[DD-r2SCANH] BaUSi₂O₈ (space group Cmcm), neutral V_O (site 3 of 5), 24-atom cell (remark: doubtful): calculated largest gap near EF = 2.960 eV
[DFT (r2SCAN)] Pd₂Ni (100) (space group C2/m), 9.8 Å film: DOS near EF (about ±0.2 eV) = 0.905 states/eV per atom, spin polarization near EF = -67.00 %, largest local spin magnetic moment μ_spin = 1.093 Bohr magnetons
[rev-vdW-DF2] Hf₂PdCu (110) (space group P4/mmm), 9.2 Å film: calculated band gap = 0.00 eV
[rVV10] TiMo₃Se₈ (space group P6̄m2), As_Se (site 2 of 4), 1 in 24: DOS near EF (about ±0.4 eV) = 0.324 states/eV per atom
[r2SCAN+SOC] MgLa₂N₂ (space group I4/mmm) (remark: doubtful: it includes the strain energy of another functional's geometry): ΔHf = -1.16 eV per atom
[DFT (LDA)] Ca2MnSbO6 (space group P21/m), Fe substituting for Mn, 1 in 4 (remark: not the ground state): calculated energy separation between the highest filled and lowest empty states = 0.026 eV
[DFT (PBEsol)] Hf2CuGe, (010) film, about 8 Å thick (on the ordered crystal's own axes): calculated band gap = 0.00 eV
[MVS] V₄NiGa (100) (space group Cmmm), 9.8 Å film: calculated band gap = 0.00 eV
[SevenNet-0 (machine-learned potential)] Pt₅Ni₇ (space group C2/m): Voigt–Reuss–Hill shear modulus = 61.80 GPa, Hill-averaged Young's modulus = 171.5 GPa, Poisson's ratio from the Hill-averaged bulk and shear moduli = 0.388, vL (polycrystal) = 4.771 km s⁻¹, vt (polycrystal) = 2.044 km s⁻¹, elastic Debye temperature θD = 292.7 K
[hybrid DFT (HSE06)] Ag₇Sn (space group Fm3̄m), neutral Cᵢ, 32-atom cell: DOS near EF (about ±0.4 eV) = 0.218 states/eV per atom
[DFT (PBEsol)] Ga₂AlAs₃ (space group I4̄m2), Si_Ga, under -1.2% of biaxial strain in the (001) plane, 1 in 10: unit-cell parameter a = 3.963 Å, lattice parameter c = 17.30 Å, doped-site bond distance d_avg, averaged over the 4 nearest neighbours = 2.392 Å, volume change per atom = -0.011 %
[DFT (PBEsol)] IrSbAs (001) (space group P2₁/c), 5.9 Å film: surface energy per unit area = 1.26 J/m²